| formula | space group | system | functional | conduction-band effective mass [m0] |
|---|---|---|---|---|
| ScIn3N4 | Cm | +0.8% biaxial strain in the (001) plane | GGA-PBEsol | 0.11 |